Relaxed structures from a DFT study of interstitial C near the interface of Al2O3 on 4H-SiC(0001)

They can include metastable forms and reference structures, such as a clean host or a free molecule. Learned potentials proposed many of the starting structures, and made any amorphous part.

A periodic cell (Al50C76H4O81Si75), relaxed in r2SCAN:
286
Lattice="11.0974 0 0 -0.4268 11.0892 0 0.2194 0.2714 24.2736" pbc="T T T"
C 8.24 0.737 0.111
C 2.339 2.276 0.177
C 10.37 3.047 0.197
C 7.348 3.69 0.232
C 4.347 4.429 0.185
C 6.532 6.621 0.236
C 0.47 8.145 0.201
C 0.172 0.045 0.264
C 5.237 1.445 0.267
C 3.472 7.421 0.311
C 8.722 8.871 0.266
C 5.636 9.557 0.264
C 2.67 10.252 0.279
C 1.335 5.188 0.396
C 9.497 5.927 0.435
Si 6.534 0.206 0.809
Si 3.525 0.913 0.817
Si 0.567 1.838 0.774
Si 8.651 2.474 0.782
Si 5.636 3.209 0.829
Si 4.791 6.146 0.796
Si 6.94 8.351 0.831
Si 9.064 10.637 0.839
Si 2.7 3.983 0.941
Si 7.763 5.398 0.908
Si 1.747 6.952 0.901
Si 0.988 9.814 0.887
Si 9.955 7.65 0.994
Si 3.96 9.119 0.98
Si 10.751 4.695 1.07
C 6.508 0.255 2.726
C 3.506 0.996 2.732
C 0.547 1.762 2.703
C 8.638 2.478 2.717
C 5.633 3.218 2.739
C 4.776 6.183 2.73
C 6.949 8.389 2.745
C 9.07 10.627 2.737
C 2.653 3.97 2.805
C 7.762 5.427 2.797
C 1.778 6.925 2.8
C 9.912 7.661 2.849
C 3.941 9.13 2.837
C 0.932 9.874 2.778
C 10.747 4.698 2.893
Si 1.803 0.515 3.375
Si 9.918 1.267 3.362
Si 6.925 1.986 3.359
Si 3.938 2.721 3.389
Si 0.952 3.465 3.433
Si 9.025 4.191 3.434
Si 6.046 4.946 3.392
Si 3.08 5.707 3.409
Si 8.194 7.158 3.425
Si 5.228 7.897 3.4
Si 2.22 8.647 3.431
Si 10.332 9.397 3.422
Si 7.353 10.123 3.377
Si 4.369 10.867 3.395
Si 0.09 6.437 3.474
C 1.785 0.525 5.282
C 9.902 1.271 5.275
C 6.908 2 5.272
C 3.922 2.738 5.292
C 0.936 3.474 5.318
C 9.029 4.213 5.321
C 6.043 4.961 5.294
C 3.067 5.706 5.309
C 0.079 6.441 5.348
C 8.184 7.176 5.318
C 5.208 7.912 5.303
C 2.21 8.656 5.322
C 10.32 9.406 5.31
C 7.338 10.133 5.282
C 4.349 10.88 5.293
Si 6.481 0.277 5.91
Si 3.49 1.018 5.915
Si 0.507 1.752 5.924
Si 8.605 2.491 5.922
Si 5.63 3.236 5.912
Si 2.644 3.976 5.927
Si 10.742 4.709 5.943
Si 7.749 5.453 5.934
Si 4.773 6.196 5.936
Si 9.889 7.681 5.942
Si 6.905 8.413 5.936
Si 3.924 9.153 5.93
Si 0.93 9.893 5.931
Si 9.038 10.638 5.917
Si 1.788 6.933 5.954
C 6.461 0.283 7.803
C 3.476 1.029 7.805
C 0.494 1.761 7.814
C 8.588 2.503 7.817
C 5.621 3.253 7.806
C 2.63 3.987 7.819
C 10.733 4.72 7.829
C 7.749 5.47 7.819
C 4.763 6.209 7.83
C 1.778 6.938 7.843
C 9.882 7.693 7.821
C 6.889 8.426 7.829
C 3.908 9.165 7.832
C 0.923 9.894 7.821
C 9.024 10.647 7.808
Si 8.155 0.775 8.441
Si 5.187 1.528 8.424
Si 2.202 2.264 8.442
Si 10.298 2.99 8.438
Si 4.337 4.482 8.446
Si 10.737 11.123 8.442
Si 7.319 3.761 8.46
Si 1.342 5.212 8.463
Si 9.453 5.973 8.455
Si 6.473 6.697 8.469
Si 3.482 7.442 8.473
Si 0.489 8.169 8.465
Si 8.595 8.923 8.454
Si 5.61 9.658 8.477
Si 2.623 10.401 8.457
C 8.126 0.779 10.338
C 5.172 1.552 10.298
C 10.274 2.989 10.323
C 4.321 4.489 10.345
C 9.456 6 10.332
C 8.58 8.939 10.335
C 10.73 11.118 10.333
C 2.194 2.282 10.354
C 7.313 3.79 10.387
C 1.325 5.209 10.372
C 6.469 6.703 10.361
C 3.464 7.452 10.381
C 0.487 8.166 10.369
C 5.59 9.669 10.399
C 2.609 10.422 10.365
Si 0.474 1.766 10.91
Si 8.557 2.5 10.895
Si 5.601 3.266 10.942
Si 9.001 10.657 10.93
Si 6.41 0.32 10.991
Si 3.479 1.067 10.953
Si 2.614 4.006 10.95
Si 10.687 4.728 10.961
Si 7.784 5.535 11.043
Si 4.764 6.217 10.964
Si 1.755 6.923 10.979
Si 9.858 7.723 10.984
Si 6.878 8.427 11.01
Si 3.879 9.182 10.994
Si 0.908 9.889 10.97
H 0.489 1.735 12.391
O 10.553 4.673 12.547
H 4.731 6.179 12.458
O 6.196 0.468 12.636
O 3.589 1.166 12.627
O 8.427 2.427 12.556
O 5.543 3.19 12.617
O 2.719 4.038 12.631
O 1.831 6.885 12.65
O 9.74 7.906 12.642
O 6.909 8.296 12.608
O 3.744 9.318 12.649
O 0.883 9.712 12.63
O 9.077 10.751 12.568
O 8.004 5.683 12.688
Al 4.251 10.928 13.531
Al 3.908 2.909 13.59
Al 9.24 4.194 13.64
Al 8.099 7.463 13.591
Al 6.853 2.297 13.689
Al 2.024 8.552 13.691
Al 10.166 9.45 13.73
Al 9.543 1.101 13.755
Al 2.512 5.511 13.91
O 10.243 2.708 14.19
O 10.485 11.173 14.428
O 7.623 3.764 14.537
O 7.948 1.048 14.618
O 2.708 10.254 14.631
O 4.984 1.894 14.657
O 3.808 4.427 14.741
O 2.892 7.196 14.724
O 8.699 8.912 14.655
O 1.985 1.837 14.829
O 0.463 8.709 14.806
Al 1.116 11.191 14.824
O 1.149 4.731 14.934
Al 0.653 2.965 15.03
O 9.562 5.382 15.027
O 5.223 10.432 15.087
O 7.449 6.899 15.237
Al 7.638 5.173 15.627
Al -0.028 5.723 15.837
Al 6.647 11.264 15.824
Al 3.907 9.719 16.071
Al 8.078 8.408 16.253
Al 4.697 1.588 16.369
Al 4.295 4.547 16.431
Al 2.955 7.325 16.472
O 6.063 4.478 16.594
O 0.597 10.696 16.591
O 11.002 2.531 16.658
O 1.048 6.951 16.723
Al 0.408 8.731 16.655
O 4.599 8.141 16.843
O 6.379 1.545 16.857
O 2.359 9.007 16.897
O 7.345 10.092 16.956
O 3.597 11.205 17.035
O 9.692 8.444 17.108
O 3.224 5.746 17.239
O 3.966 2.951 17.258
O 8.4 4.816 17.283
Al 0.29 1.016 17.433
Al 6.973 3.158 17.538
O 10.942 5.063 17.493
Al 9.905 3.631 17.65
O 7.234 7.459 17.781
Al 2.062 10.656 17.798
O 8.577 2.439 17.856
O 1.89 1.272 18.069
Al 1.472 5.722 18.138
Al 5.549 7.824 18.332
Al 8.392 6.239 18.366
Al 2.821 2.638 18.549
O 0.491 8.996 18.631
O 1.838 4.077 18.677
Al 7.059 10.35 18.739
O 10.43 0.424 18.822
Al 9.863 8.664 18.93
O 5.538 9.531 19.065
O 6.255 3.421 19.218
O 10.385 2.993 19.343
O 9.707 6.953 19.317
Al 9.1 1.649 19.395
O 2.46 10.275 19.447
O 7.423 0.876 19.52
O 8.278 9.378 19.549
O 5.355 6.42 19.568
O 1.569 6.669 19.699
O 8.014 5.353 19.829
Al 1.813 8.559 19.84
Al 0.87 3.351 19.954
Al 6.334 5.01 20.046
Al 4.123 10.164 20.038
O 3.594 8.279 20.052
O 4.704 0.959 20.218
O 2.314 2.372 20.28
Al 6.122 2.033 20.381
Al 10.459 11.103 20.534
Al 9.345 6.173 20.926
O 10.217 9.386 20.903
Al 4.337 7.061 21.012
O 9.556 1.03 21.113
O 0.601 4.416 21.223
Al 3.499 1.813 21.427
O 4.785 3.098 21.432
Al 1.468 5.987 21.445
Al 8.461 9.123 21.403
O 3.355 5.662 21.588
O 8.208 7.36 21.641
O 1.524 8.899 21.646
O 10.894 6.825 21.748
O 7.33 2.319 21.773
O 4.242 10.168 21.841
O 6.428 5.13 21.87
O 5.684 7.878 21.881
O 7.188 10.305 21.945
C 1.122 0.426 21.994
O 2.381 0.469 22.15
O 9.209 4.682 22.057
Al 8.29 0.873 22.373
Al -0.037 8.46 22.492
Al 7.646 3.925 22.554
Al 4.052 4.271 22.579
Al 6.84 6.766 22.575
Al 5.689 9.54 22.609
Al 10.827 4.329 22.777
Al 2.797 9.594 22.757
O 0.295 0.324 23.001
O 2.878 2.836 22.993
O 9.357 9.115 23.102
O 1.232 5.329 23.247
O 3.472 7.969 23.155
H 5.471 1.732 23.443
H 9.745 6.277 23.622

A periodic cell (Al50C76H4O81Si75), relaxed in r2SCAN:
286
Lattice="11.0974 0 0 -0.4268 11.0892 0 0.2194 0.2714 24.2736" pbc="T T T"
C 8.173 0.777 0.118
C 0.064 0.064 0.219
C 10.331 3.069 0.196
C 7.312 3.729 0.205
C 4.296 4.435 0.176
C 6.485 6.646 0.227
C 0.434 8.189 0.196
C 5.575 9.613 0.204
C 5.173 1.488 0.323
C 2.261 2.303 0.323
C 3.435 7.502 0.298
C 8.666 8.896 0.266
C 1.304 5.217 0.377
C 9.462 5.962 0.422
C 2.617 10.429 0.406
Si 6.492 0.239 0.821
Si 0.482 1.818 0.808
Si 8.61 2.505 0.777
Si 5.61 3.261 0.846
Si 4.744 6.178 0.777
Si 6.888 8.386 0.804
Si 9.008 10.667 0.839
Si 7.731 5.433 0.899
Si 1.703 7 0.866
Si 0.871 9.876 0.888
Si 3.488 1.047 1.036
Si 2.651 4.03 0.978
Si 10.712 4.722 1.045
Si 9.913 7.685 0.985
Si 3.934 9.176 0.972
C 6.473 0.281 2.735
C 0.506 1.783 2.732
C 8.606 2.507 2.714
C 4.741 6.21 2.715
C 6.906 8.422 2.724
C 9.029 10.652 2.743
C 5.607 3.253 2.751
C 2.625 4.004 2.832
C 7.735 5.456 2.786
C 1.752 6.953 2.776
C 9.884 7.69 2.841
C 3.903 9.177 2.826
C 0.909 9.908 2.782
C 3.487 1.048 2.861
C 10.722 4.724 2.875
Si 1.756 0.542 3.416
Si 9.88 1.289 3.373
Si 6.9 2.014 3.366
Si 3.919 2.78 3.446
Si 0.917 3.49 3.441
Si 9.001 4.219 3.426
Si 6.023 4.981 3.39
Si 3.048 5.741 3.411
Si 8.164 7.188 3.409
Si 5.194 7.926 3.386
Si 2.186 8.674 3.423
Si 10.3 9.425 3.42
Si 7.324 10.147 3.379
Si 4.353 10.892 3.436
Si 0.063 6.462 3.459
C 1.761 0.545 5.305
C 9.877 1.29 5.281
C 6.888 2.019 5.275
C 3.908 2.77 5.324
C 0.916 3.495 5.322
C 9.01 4.234 5.314
C 6.025 4.984 5.289
C 3.047 5.73 5.307
C 0.061 6.459 5.335
C 8.162 7.197 5.302
C 5.184 7.933 5.288
C 2.189 8.676 5.313
C 10.3 9.426 5.307
C 7.316 10.15 5.281
C 4.333 10.895 5.316
Si 6.467 0.294 5.92
Si 3.472 1.039 5.93
Si 0.483 1.773 5.934
Si 8.587 2.511 5.923
Si 5.619 3.26 5.924
Si 2.623 4.002 5.938
Si 10.724 4.729 5.941
Si 7.733 5.474 5.926
Si 4.755 6.216 5.931
Si 1.767 6.952 5.948
Si 9.87 7.698 5.931
Si 6.885 8.43 5.926
Si 3.903 9.166 5.932
Si 0.91 9.908 5.935
Si 9.018 10.655 5.918
C 6.453 0.293 7.803
C 3.468 1.041 7.811
C 0.484 1.773 7.817
C 8.579 2.515 7.814
C 5.618 3.266 7.81
C 2.62 3.999 7.822
C 10.723 4.731 7.824
C 7.74 5.483 7.809
C 4.753 6.219 7.82
C 1.765 6.946 7.831
C 9.87 7.703 7.808
C 6.878 8.433 7.814
C 3.895 9.17 7.825
C 0.913 9.902 7.818
C 9.012 10.658 7.803
Si 8.147 0.787 8.441
Si 5.182 1.537 8.427
Si 2.195 2.273 8.447
Si 10.289 2.999 8.438
Si 4.332 4.492 8.444
Si 9.445 5.983 8.447
Si 8.583 8.931 8.443
Si 10.727 11.131 8.438
Si 7.318 3.774 8.459
Si 1.333 5.221 8.46
Si 6.464 6.705 8.462
Si 3.47 7.446 8.461
Si 0.479 8.175 8.454
Si 5.602 9.66 8.465
Si 2.615 10.41 8.455
C 8.122 0.783 10.336
C 5.177 1.552 10.297
C 10.273 2.988 10.32
C 4.328 4.488 10.338
C 9.459 6.001 10.319
C 6.468 6.703 10.35
C 0.484 8.164 10.348
C 8.575 8.94 10.321
C 10.728 11.119 10.322
C 2.197 2.281 10.355
C 7.323 3.796 10.376
C 1.329 5.207 10.363
C 3.458 7.443 10.36
C 5.587 9.657 10.371
C 2.61 10.423 10.358
Si 0.475 1.764 10.907
Si 8.557 2.503 10.901
Si 5.62 3.268 10.926
Si 2.622 4.004 10.946
Si 10.692 4.728 10.947
Si 8.997 10.658 10.915
Si 6.407 0.3 10.981
Si 3.487 1.067 10.955
Si 7.79 5.541 11.041
Si 4.765 6.218 10.954
Si 1.752 6.92 10.968
Si 9.858 7.724 10.965
Si 6.875 8.425 11.002
Si 3.879 9.167 10.964
Si 0.907 9.884 10.952
H 0.5 1.724 12.384
H 4.729 6.188 12.446
O 10.587 4.671 12.531
O 9.07 10.745 12.55
O 6.181 0.368 12.613
O 3.622 1.159 12.631
O 8.437 2.44 12.562
O 5.597 3.2 12.598
O 2.759 4.024 12.625
O 1.827 6.873 12.633
O 9.745 7.905 12.618
O 6.91 8.294 12.601
O 3.754 9.264 12.615
O 0.88 9.69 12.598
O 8.014 5.702 12.674
Al 4.245 10.844 13.474
Al 3.986 2.913 13.562
Al 8.117 7.447 13.562
Al 6.893 2.365 13.743
Al 9.342 4.144 13.661
Al 1.996 8.506 13.676
Al 10.169 9.453 13.691
Al 9.558 1.075 13.751
Al 2.542 5.456 13.914
O 10.31 2.654 14.158
O 10.495 11.154 14.396
O 7.951 1.043 14.605
O 5.11 1.956 14.631
O 7.722 3.783 14.578
O 8.702 8.928 14.62
O 2.695 10.181 14.579
O 3.912 4.42 14.715
O 2.878 7.121 14.719
O 0.45 8.743 14.768
O 2.045 1.752 14.856
Al 1.109 11.127 14.852
O 1.249 4.604 14.951
O 9.737 5.279 15.046
Al 0.701 2.857 15.058
O 5.15 10.45 15.109
O 7.589 6.853 15.23
Al 7.882 5.163 15.704
Al 6.655 11.202 15.77
Al 0.118 5.547 15.959
Al 3.811 9.656 16.047
Al 8.134 8.407 16.22
Al 4.696 1.442 16.254
Al 4.406 4.441 16.402
Al 2.849 7.212 16.474
Al 0.367 8.639 16.591
O 0.588 10.722 16.594
O 10.99 2.433 16.653
O 6.197 4.423 16.696
O 0.988 6.913 16.653
O 4.521 8.062 16.836
O 2.29 8.921 16.806
O 6.359 1.409 16.87
O 7.347 10.036 16.889
O 3.435 11.167 16.983
O 4.007 2.831 17.14
O 9.699 8.474 17.147
O 3.247 5.593 17.247
O 8.806 5.061 17.295
Al 0.212 0.952 17.537
Al 6.839 2.993 17.617
O 0.284 4.768 17.618
Al 9.98 3.611 17.713
O 7.273 7.462 17.714
Al 1.916 10.468 17.827
O 8.501 2.6 17.97
Al 5.619 7.837 18.215
O 1.82 1.12 18.415
Al 1.831 5.277 18.36
Al 8.594 6.452 18.354
O 10.047 0.213 18.52
Al 3.255 2.193 18.619
O 0.569 9.1 18.621
Al 7.132 10.352 18.669
O 5.548 9.535 18.919
Al 9.892 8.982 18.99
O 2.327 3.662 19.146
O 10.483 2.794 19.27
O 6.192 3.51 19.289
O 2.748 9.966 19.258
O 4.652 1.262 19.419
Al 9.13 1.523 19.375
O 9.821 7.177 19.387
O 7.353 0.859 19.531
O 5.347 6.508 19.522
O 8.169 9.297 19.581
O 1.718 6.52 19.676
Al 4.301 10.549 19.668
O 8.11 5.499 19.768
Al 1.804 8.474 19.831
Al 6.446 5.143 19.943
Al 0.916 3.011 20.052
Al 6.05 2.077 20.361
C 1.381 1.212 20.741
O 3.393 8.215 20.667
Al 9.432 6.26 20.914
O 10.137 9.505 20.941
O 2.575 0.849 21.039
Al 4.423 6.945 21.066
O 9.547 1.067 21.153
O 0.643 4.303 21.169
Al 1.524 5.869 21.429
Al 8.431 9.132 21.393
Al 10.585 11.173 21.402
O 1.341 9.114 21.522
O 4.481 10.497 21.472
O 4.732 2.66 21.624
O 3.446 5.504 21.596
O 7.306 2.363 21.749
O 11.014 6.84 21.744
O 8.258 7.358 21.689
O 6.421 5.157 21.787
O 5.735 7.924 21.858
O 9.242 4.709 22.02
O 7.228 10.351 21.962
Al 2.977 9.376 22.094
Al 3.679 1.333 22.294
Al 8.259 0.931 22.375
Al 7.663 3.965 22.509
Al -0.043 8.516 22.509
Al 5.709 9.628 22.512
Al 4.033 4.101 22.592
Al 6.864 6.79 22.575
Al 10.844 4.256 22.73
O 0.348 0.287 23.056
O 2.824 2.701 23.133
O 3.546 8.074 23.146
O 9.318 9.116 23.119
O 1.272 5.244 23.219
O 2.887 10.887 23.213
H 5.482 1.798 23.502
H 9.723 6.292 23.608

A periodic cell (Al50C76H4O81Si75), relaxed in r2SCAN:
286
Lattice="11.0974 0 0 -0.4268 11.0892 0 0.2194 0.2714 24.2736" pbc="T T T"
C 8.21 0.735 0.135
C 2.333 2.29 0.162
C 10.355 3.065 0.18
C 7.337 3.696 0.231
C 4.336 4.442 0.194
C 6.511 6.633 0.225
C 0.474 8.166 0.178
C 5.223 1.456 0.285
C 8.708 8.881 0.263
C 5.602 9.565 0.273
C 2.65 10.28 0.281
C 1.321 5.207 0.391
C 9.48 5.941 0.427
C 3.479 7.446 0.377
C 0.111 0.065 0.606
Si 0.547 1.863 0.742
Si 6.503 0.207 0.823
Si 3.51 0.928 0.821
Si 8.637 2.482 0.78
Si 5.624 3.22 0.833
Si 4.782 6.154 0.822
Si 6.913 8.361 0.824
Si 2.687 4 0.937
Si 7.747 5.41 0.899
Si 1.745 6.965 0.908
Si 0.975 9.834 0.891
Si 9.009 10.637 0.87
Si 9.945 7.661 0.976
Si 3.937 9.149 1.012
Si 10.735 4.709 1.053
C 6.488 0.262 2.741
C 3.49 1.01 2.742
C 0.528 1.759 2.728
C 8.626 2.485 2.719
C 5.622 3.228 2.747
C 6.933 8.395 2.746
C 2.64 3.98 2.806
C 7.749 5.435 2.794
C 4.769 6.188 2.75
C 1.769 6.933 2.807
C 9.903 7.671 2.839
C 0.923 9.878 2.82
C 9.044 10.629 2.785
C 10.734 4.708 2.883
C 3.928 9.15 2.867
Si 1.796 0.525 3.39
Si 9.896 1.276 3.377
Si 6.91 1.994 3.365
Si 3.925 2.732 3.395
Si 0.941 3.488 3.431
Si 9.012 4.201 3.431
Si 6.037 4.952 3.402
Si 3.07 5.713 3.416
Si 8.181 7.164 3.422
Si 5.214 7.905 3.41
Si 2.219 8.647 3.449
Si 10.314 9.398 3.437
Si 7.317 10.122 3.395
Si 4.351 10.883 3.416
Si 0.079 6.445 3.472
C 1.772 0.533 5.295
C 9.886 1.279 5.287
C 6.896 2.007 5.279
C 3.91 2.747 5.298
C 0.922 3.481 5.318
C 9.015 4.221 5.321
C 6.032 4.968 5.303
C 3.054 5.713 5.315
C 0.066 6.448 5.349
C 8.172 7.183 5.318
C 5.196 7.92 5.313
C 2.197 8.663 5.338
C 10.306 9.41 5.324
C 7.321 10.138 5.297
C 4.335 10.892 5.31
Si 6.466 0.288 5.924
Si 3.479 1.029 5.928
Si 0.492 1.76 5.931
Si 8.589 2.501 5.929
Si 5.618 3.244 5.92
Si 2.633 3.983 5.932
Si 10.726 4.717 5.945
Si 7.737 5.46 5.939
Si 4.761 6.203 5.945
Si 9.875 7.683 5.949
Si 6.892 8.416 5.947
Si 3.915 9.162 5.942
Si 0.918 9.899 5.943
Si 9.022 10.644 5.928
Si 1.774 6.937 5.963
C 6.449 0.29 7.813
C 3.463 1.036 7.813
C 0.481 1.767 7.817
C 8.574 2.51 7.822
C 5.608 3.26 7.812
C 2.615 3.994 7.823
C 10.72 4.727 7.829
C 7.737 5.477 7.824
C 4.749 6.216 7.837
C 1.766 6.944 7.849
C 9.869 7.699 7.826
C 6.878 8.432 7.838
C 3.897 9.171 7.841
C 0.911 9.9 7.829
C 9.012 10.653 7.815
Si 5.174 1.535 8.434
Si 2.188 2.27 8.447
Si 10.285 2.997 8.441
Si 10.725 11.129 8.45
Si 8.143 0.782 8.451
Si 7.305 3.768 8.468
Si 4.324 4.489 8.454
Si 1.328 5.219 8.468
Si 9.44 5.979 8.461
Si 6.46 6.703 8.478
Si 3.47 7.45 8.484
Si 0.477 8.174 8.472
Si 8.583 8.929 8.464
Si 5.599 9.664 8.49
Si 2.611 10.407 8.467
C 8.116 0.785 10.347
C 5.159 1.556 10.304
C 10.263 2.995 10.322
C 4.307 4.495 10.35
C 9.444 6.006 10.335
C 8.571 8.946 10.343
C 10.72 11.124 10.338
C 2.179 2.287 10.352
C 7.299 3.795 10.391
C 1.31 5.217 10.373
C 6.455 6.71 10.366
C 3.453 7.461 10.392
C 0.476 8.171 10.371
C 5.58 9.676 10.412
C 2.598 10.427 10.37
Si 0.462 1.773 10.914
Si 8.548 2.507 10.898
Si 8.994 10.664 10.942
Si 6.4 0.327 11
Si 3.464 1.072 10.954
Si 5.585 3.271 10.952
Si 2.597 4.01 10.952
Si 10.674 4.733 10.964
Si 7.77 5.542 11.047
Si 4.752 6.223 10.973
Si 1.744 6.929 10.986
Si 9.849 7.728 10.991
Si 6.869 8.433 11.021
Si 3.868 9.193 11.014
Si 0.898 9.892 10.977
H 0.475 1.746 12.395
O 10.536 4.669 12.548
H 4.722 6.184 12.465
O 6.193 0.486 12.644
O 3.564 1.173 12.621
O 8.429 2.438 12.556
O 5.523 3.187 12.622
O 2.683 4.034 12.626
O 9.742 7.908 12.646
O 6.91 8.304 12.617
O 0.878 9.709 12.631
O 9.085 10.759 12.578
O 7.987 5.691 12.686
O 1.819 6.89 12.655
O 3.731 9.339 12.668
Al 3.866 2.896 13.593
Al 9.221 4.186 13.64
Al 8.1 7.467 13.601
Al 4.245 10.979 13.572
Al 6.849 2.285 13.677
Al 2.038 8.571 13.7
Al 10.181 9.456 13.742
Al 9.556 1.102 13.774
Al 2.489 5.52 13.91
O 10.236 2.714 14.211
O 10.499 11.179 14.444
O 7.604 3.757 14.525
O 7.954 1.042 14.611
O 4.955 1.838 14.629
O 3.798 4.438 14.701
O 2.887 7.203 14.728
O 8.713 8.908 14.66
O 2.715 10.282 14.657
O 1.993 1.865 14.823
O 0.481 8.739 14.822
O 1.122 4.743 14.942
Al 1.124 11.216 14.866
O 9.52 5.407 14.996
Al 0.645 2.974 15.051
O 5.23 10.447 15.127
O 7.43 6.912 15.238
Al 7.607 5.177 15.611
Al 7.103 0.179 15.84
Al 11.019 5.744 15.814
Al 3.909 9.718 16.1
Al 8.084 8.408 16.261
Al 4.733 1.565 16.358
Al 4.299 4.563 16.379
Al 2.947 7.308 16.483
O 6.049 4.488 16.557
O 0.639 10.746 16.634
O 11.028 2.522 16.682
O 1.04 6.938 16.705
Al 0.431 8.73 16.666
O 6.413 1.571 16.839
O 4.599 8.127 16.833
O 2.364 9.004 16.92
O 7.389 10.096 16.96
O 3.963 2.955 17.138
O 9.712 8.451 17.102
O 3.6 11.212 17.077
O 3.203 5.708 17.224
O 8.336 4.772 17.273
Al 0.313 1.036 17.513
Al 7.031 3.199 17.517
O 10.808 5.132 17.471
Al 9.953 3.603 17.723
O 7.251 7.468 17.788
O 8.611 2.433 17.893
Al 2.073 10.665 17.861
Al 1.399 5.654 18.102
O 1.896 1.281 18.242
Al 8.408 6.217 18.343
Al 5.53 7.814 18.337
Al 2.832 2.749 18.419
O 1.605 3.965 18.51
O 0.519 8.97 18.628
Al 7.127 10.328 18.745
O 10.405 0.367 18.83
Al 9.889 8.646 18.917
O 5.598 9.532 19.051
O 6.29 3.387 19.206
O 9.7 6.955 19.318
Al 9.136 1.628 19.429
O 10.436 2.924 19.401
O 7.49 0.845 19.524
O 5.407 6.332 19.504
O 2.478 10.221 19.505
O 1.577 6.589 19.628
O 8.347 9.38 19.592
O 8.055 5.318 19.811
O 3.69 8.181 19.821
Al 1.882 8.437 19.764
Al 1.004 3.142 20.042
Al 6.382 4.958 20.04
Al 4.177 10.152 20.008
O 4.856 0.913 20.204
O 2.83 2.84 20.156
Al 6.246 1.995 20.363
Al 10.447 11.089 20.548
O 0.998 1.285 20.939
Al 9.325 6.149 20.916
Al 4.374 6.985 20.873
O 10.32 9.381 20.957
O 9.53 0.884 21.195
O 0.702 4.363 21.207
Al 3.693 1.858 21.298
Al 1.482 6.027 21.411
Al 8.469 9.134 21.435
C 2.049 0.747 21.572
O 4.981 3.057 21.586
O 3.393 5.673 21.587
O 1.663 8.406 21.601
O 10.843 6.748 21.745
O 8.22 7.365 21.659
O 7.425 2.292 21.762
O 5.663 7.827 21.796
O 4.137 10.097 21.797
O 6.482 5.127 21.857
O 9.229 4.649 22.047
O 7.11 10.237 21.979
O 1.313 10.79 22.192
Al 8.243 0.796 22.408
Al -0.01 8.404 22.429
Al 7.668 3.904 22.548
Al 4.067 4.259 22.573
Al 6.827 6.763 22.552
Al 5.559 9.447 22.623
Al 10.868 4.33 22.719
Al 2.694 9.529 22.739
O 2.864 2.844 22.994
O 9.37 9.175 23.107
O 1.239 5.36 23.243
O 3.649 8.085 23.251
H 5.456 1.748 23.461
H 9.729 6.271 23.612
